amorphous Ga-Zn-O with Ga:Zn = 1:5, Zn atom (bonded to 4 O; 3.17 Å from the defect) at an O vacancy holding one H (charge -1; as H on metal; the missing O was bonded to 2 Ga and 1 Zn; nearest metals Ga at 1.4 Å, Ga at 1.6 Å, Zn at 1.7 Å, Zn at 3.2 Å and Zn at 3.3 Å); LAK on r2SCAN geometries (remark: such values missed their lab check; a learned potential made the glass; it may ionize in a larger cell; metals trap two of the electrons, and in HSE06 such forms are almost never as stable as charge +1); nuclear quadrupole coupling constant C_Q of ⁶⁷Zn: 16.2 MHz